DFT results

Calculations on the etch step (*Si)2(*SiH)Si• + COF2(g) → (*Si)2(*SiH)SiF + COF(g) (the dangling bond taking F from COF2) on Si(100)-2×1 with the dangling bond of every dimer atom saturated by one H (1.18 nm² supercell) with HSE06-D3(BJ)//r²SCAN+rVV10 (remark: its k-points omit Γ, so the gap may be too wide) yield a computed energy gap E<sub>g</sub> of the thin slab with its surface states prior to the reaction of 1.48 eV, a highest occupied level of the slab relative to the vacuum level before reaction of -5.30 eV, a vacuum-referenced lowest unoccupied eigenvalue of the slab prior to the step of -3.83 eV, a computed electronic gap of the thin slab model at the TS geometry, counting surface states of 0.93 eV, a computed electronic gap of the thin product slab (surface states included, no gas-phase products present) of 2.09 eV and an E<sub>HOMO</sub> of the reacted slab (E<sub>vac</sub> = 0, any gas product removed) of -5.70 eV. With HSE06-D3(BJ)//r²SCAN+rVV10, we obtain for the etch step (*Si)3CF + HF(g) → (*Si)2CHF + *SiF (HF breaking the C-Si back bond) on 4H-SiC(000-1) surface with each topmost C atom terminated by one F atom (0.98 nm² supercell) (remark: on the hexagonally stacked one of this polytype's two terraces) a computed energy gap E<sub>g</sub> of the thin slab with its surface states prior to the reaction of 2.85 eV, a highest occupied level of the slab relative to the vacuum level before reaction of -8.43 eV and a vacuum-referenced lowest unoccupied eigenvalue of the slab prior to the step of -5.58 eV. With HSE06-D3(BJ)//r²SCAN+rVV10, we obtain for the etch step (*Ge)GeBr3 + HCl(g) → *GeH + GeBr3Cl(g) (HCl breaking the last Ge-Ge back bond) on Ge(111) with a monolayer of H (one on each outermost Ge atom) (1.25 nm² supercell) (remark: its k-points omit Γ, so the gap may be too wide) a computed energy gap E<sub>g</sub> of the thin slab with its surface states prior to the reaction of 1.82 eV, a highest occupied level of the slab relative to the vacuum level before reaction of -5.46 eV, a vacuum-referenced lowest unoccupied eigenvalue of the slab prior to the step of -3.64 eV, a computed electronic gap of the thin slab model at the TS geometry, counting surface states of 0.97 eV, a computed electronic gap of the thin product slab (surface states included, no gas-phase products present) of 1.82 eV and an E<sub>HOMO</sub> of the reacted slab (E<sub>vac</sub> = 0, any gas product removed) of -4.88 eV. With HSE06-D3(BJ)//r²SCAN+rVV10, we obtain for the etch step (*N)SiF3 + H2S(g) → *NH + SiF3(SH)(g) (H2S breaking the last Si-N back bond; once the site has reacted with 2 HF; the site also has a dative bond) on β-Si<sub>3</sub>N<sub>4</sub>(0001) with a mixed termination of 6.0 NH<sub>2</sub> nm⁻² and 6.0 NH nm⁻² (1.50 nm² supercell) (remark: the reference surface relaxed to a lower form) a computed energy gap E<sub>g</sub> of the thin slab with its surface states prior to the reaction of 4.61 eV, a highest occupied level of the slab relative to the vacuum level before reaction of -5.58 eV and a vacuum-referenced lowest unoccupied eigenvalue of the slab prior to the step of -0.98 eV. Calculations on the reaction O-GaMe2* + iPrOH → O-GaMe(OiPr)* + CH4 (co-reactant's ligand exchange; following O-H* + GaMe3 → O-GaMe2* + CH4; the grafted Ga is bonded to one O and one OH of the surface) on hydroxylated α-cristobalite SiO<sub>2</sub>(101) (single silanols, 4.9 OH/nm²) (1.63 nm² surface cell) with HSE06-D3(BJ)//r²SCAN+rVV10 yield a computed initial band gap E<sub>g</sub> of the thin slab with its surface states of 6.05 eV, a highest occupied level of the slab relative to the vacuum level before the reaction of -7.37 eV, a lowest unoccupied eigenvalue of the slab prior to the step (E<sub>vac</sub> = 0) of -1.32 eV, a computed E<sub>gap</sub> (thin slab, incl. surface states, TS) of 6.76 eV, a computed final-state band gap E<sub>g</sub> of the thin slab (with surface states, without any gas-phase product) of 6.59 eV and a post-reaction HOMO level of the slab relative to E<sub>vac</sub> (any gaseous by-product removed) of -7.65 eV. With HSE06-D3(BJ)//r²SCAN+rVV10, we obtain for the reaction Ta(NtBu)(NEt2)3 → Ta(NtBu)(NEt2)2* + NEt2* (dissociative adsorption) on bare α-Al2O3(0001) (1.37 nm² surface cell) a computed initial band gap E<sub>g</sub> of the thin slab with its surface states of 6.16 eV, a highest occupied level of the slab relative to the vacuum level before the reaction of -7.43 eV, a lowest unoccupied eigenvalue of the slab prior to the step (E<sub>vac</sub> = 0) of -1.27 eV, a computed E<sub>gap</sub> (thin slab, incl. surface states, TS) of 3.83 eV and a computed final-state thin-slab band gap (products adsorbed, surface states included) of 3.63 eV. With HSE06-D3(BJ)//r²SCAN+rVV10, we obtain for the etch step SOCl2(g) → Cl (on 2 La) + SOCl (on 1 La and 1 O), with the surface's La-O formed (SOCl2 breaking its S-Cl bond) on bare hexagonal La2O3(0001) (1.20 nm² cell) (remark: the saddle covers only a later part of the step) a computed electronic gap of the thin slab model at the TS geometry, counting surface states of 2.35 eV. With HSE06-D3(BJ)//r²SCAN+rVV10, we obtain for a neutral As atom on Si's site in clean Si(001)-2×1, strained by +1.5% in its plane (2.44 nm² surface cell) (remark: a carrier lies partly on the slab's underside; its electronic state is in doubt; its k-points omit Γ, so the gap may be too wide; the reference's carrier lies at the surface, so it depends on that one's depth) a computed gap of the thin slab with its surface states (with As in the third atomic layer (under a dimer row)) of 0.31 eV, a highest occupied level of the slab (with As in the third atomic layer (under a dimer row), relative to vacuum) of -4.96 eV, a lowest unoccupied level of the slab (with As in the third atomic layer (under a dimer row), relative to vacuum) of -4.65 eV, a computed gap of the thin slab with its surface states (with As in the fourth atomic layer (under a dimer row)) of 0.28 eV, a highest occupied level of the slab (with As in the fourth atomic layer (under a dimer row), relative to vacuum) of -4.94 eV and a lowest unoccupied level of the slab (with As in the fourth atomic layer (under a dimer row), relative to vacuum) of -4.66 eV. With HSE06-D3(BJ)//r²SCAN+rVV10, we obtain for the etch step *ZrF2 + *O + HF(g) + HF(g) → *ZrF2-F + *O-H + HF(g) (HF splitting its H-F bond over ZrF2 and O, with a second HF as the proton's relay) on fluorinated monoclinic ZrO2(001), with 7.5 bridging F per nm² (1.07 nm² cell) a computed energy gap E<sub>g</sub> of the thin slab with its surface states prior to the reaction of 5.55 eV, a highest occupied level of the slab relative to the vacuum level before reaction of -8.92 eV, a vacuum-referenced lowest unoccupied eigenvalue of the slab prior to the step of -3.36 eV, a computed electronic gap of the thin product slab (surface states included, no gas-phase products present) of 5.54 eV, an E<sub>HOMO</sub> of the reacted slab (E<sub>vac</sub> = 0, any gas product removed) of -9.00 eV and an E<sub>LUMO</sub> − E<sub>vac</sub> of the slab (after the step, any gaseous product desorbed) of -3.46 eV. Calculations on the etch step *ZnF + *O + HF(g) + H2O(g) → *ZnF-F + *O-H + H2O(g), where F is shared with Zn and Zn (HF splitting its H-F bond over ZnF and O, with H2O as the proton's relay) on fluorinated wurtzite ZnO(10-10) slab with 11.9 F per nm² of surface (site Zn initially bonded to O (1.88 Å), O (1.93 Å), O (1.99 Å) and F (2.05 Å), 1.34 nm² cell) with HSE06-D3(BJ)//r²SCAN+rVV10 (remark: the surface is metastable, as it has a lower form) yield a computed energy gap E<sub>g</sub> of the thin slab with its surface states prior to the reaction of 3.03 eV, a highest occupied level of the slab relative to the vacuum level before reaction of -8.91 eV, a vacuum-referenced lowest unoccupied eigenvalue of the slab prior to the step of -5.89 eV, a computed electronic gap of the thin product slab (surface states included, no gas-phase products present) of 2.99 eV, an E<sub>HOMO</sub> of the reacted slab (E<sub>vac</sub> = 0, any gas product removed) of -8.66 eV and an E<sub>LUMO</sub> − E<sub>vac</sub> of the slab (after the step, any gaseous product desorbed) of -5.67 eV. Calculations on the etch step (*NH)(*O)SiF2 + HF(g) + HF(g) → (*NH)SiF3 + *OH + HF(g) (HF breaking the Si-O back bond, with a second HF as the proton's relay; once the site has reacted with 1 HF) on NH<sub>2</sub>/OH/NH-terminated a-Si<sub>2</sub>N<sub>2</sub>O (1.7, 3.4 and 3.4 groups/nm², respectively) (at the Si initially bonded to F at 1.58 and 1.60 Å, O at 1.62 Å and N at 1.68 Å, breaking its 1.62 Å bond, 1.18 nm² cell) with HSE06-D3(BJ)//r²SCAN+rVV10 (remark: its edge-sharing tetrahedra may be unusually reactive; one patch of a glass that a learned potential made; one site of one small amorphous model; the surface is metastable, as it has a lower form) yield a computed electronic gap of the thin product slab (surface states included, no gas-phase products present) of 5.29 eV, an E<sub>HOMO</sub> of the reacted slab (E<sub>vac</sub> = 0, any gas product removed) of -6.89 eV and an E<sub>LUMO</sub> − E<sub>vac</sub> of the slab (after the step, any gaseous product desorbed) of -1.61 eV. With HSE06-D3(BJ)//r²SCAN+rVV10, we obtain for the etch step (*Si)SiH3 + *Ge-H → *Si-*Ge + SiH4(g) (SiH4 leaving, with a neighbour's H; once the site has reacted with 2 H2) on H-terminated Si<sub>0.5</sub>Ge<sub>0.5</sub>(100)-(2×1) with one H per dimer atom (initial-state bond distances at the Si site: 1.48, 1.49 and 1.49 Å to H, 2.35 Å to another Si, with the 2.35 Å bond breaking, surface cell of 1.22 nm²) (remark: its k-points omit Γ, so the gap may be too wide; one random arrangement of the alloy) a computed energy gap E<sub>g</sub> of the thin slab with its surface states prior to the reaction of 2.21 eV, a highest occupied level of the slab relative to the vacuum level before reaction of -5.31 eV, a vacuum-referenced lowest unoccupied eigenvalue of the slab prior to the step of -3.10 eV and a computed electronic gap of the thin slab model at the TS geometry, counting surface states of 0.95 eV. Calculations on the etch step CH3F(g) → CH3 (on 1 O) + F (on 3 Y) (CH3F breaking its C-F bond) on bare (111) surface of cubic bixbyite Y<sub>2</sub>O<sub>3</sub> (1.94 nm² supercell) with HSE06-D3(BJ)//r²SCAN+rVV10 yield a computed energy gap E<sub>g</sub> of the thin slab with its surface states prior to the reaction of 4.36 eV, a highest occupied level of the slab relative to the vacuum level before reaction of -6.38 eV, a vacuum-referenced lowest unoccupied eigenvalue of the slab prior to the step of -2.01 eV, a computed electronic gap of the thin slab model at the TS geometry, counting surface states of 2.63 eV and a computed electronic band gap of the product-adsorbed thin slab, with surface states included of 4.38 eV. Calculations on a neutral S atom on N's site in adsorbate-free AlN(11-20) (1.07 nm² surface cell) with HSE06-D3(BJ)//r²SCAN+rVV10 (remark: its k-points omit Γ, so the gap may be too wide; the reference has a trapped carrier, so it depends on that one's depth) yield a computed gap of the thin slab with its surface states (with S in the third atomic layer) of 1.26 eV, a highest occupied level of the slab (with S in the third atomic layer, relative to vacuum) of -3.52 eV, a lowest unoccupied level of the slab (with S in the third atomic layer, relative to vacuum) of -2.25 eV, a computed gap of the thin slab with its surface states (with S in the fourth atomic layer) of 1.23 eV, a highest occupied level of the slab (with S in the fourth atomic layer, relative to vacuum) of -3.50 eV and a lowest unoccupied level of the slab (with S in the fourth atomic layer, relative to vacuum) of -2.27 eV. Calculations on the reaction O-AlMeCl* + H2O → O-AlCl(OH)* + CH4 (co-reactant's ligand exchange; following O-H* + AlMe2Cl → O-AlMeCl* + CH4; the grafted Al is bonded to one O and one OH of the surface) on amorphous HfO2 with 6.7 OH per nm² (1.19 nm² cell) with HSE06-D3(BJ)//r²SCAN+rVV10 (remark: one patch of a glass that a learned potential made) yield a computed initial band gap E<sub>g</sub> of the thin slab with its surface states of 5.29 eV, a highest occupied level of the slab relative to the vacuum level before the reaction of -7.07 eV, a lowest unoccupied eigenvalue of the slab prior to the step (E<sub>vac</sub> = 0) of -1.78 eV, a computed E<sub>gap</sub> (thin slab, incl. surface states, TS) of 5.23 eV, a computed final-state band gap E<sub>g</sub> of the thin slab (with surface states, without any gas-phase product) of 5.34 eV and a post-reaction HOMO level of the slab relative to E<sub>vac</sub> (any gaseous by-product removed) of -6.82 eV. Calculations on the etch step *Ga + *OH + HF(g) + NH3(g) → *Ga-F + H2O(g) + NH3(g) (HF turning OH into H2O, with NH3 as the proton's relay) on (OH + H)/GaN(10-10) (1 OH per top Ga site, 1 H per top N site) (0.99 nm² supercell) with r²SCAN+rVV10 yield a computed energy gap E<sub>g</sub> of the thin slab with its surface states prior to the reaction of 2.88 eV and a computed electronic gap of the thin product slab (surface states included, no gas-phase products present) of 2.88 eV.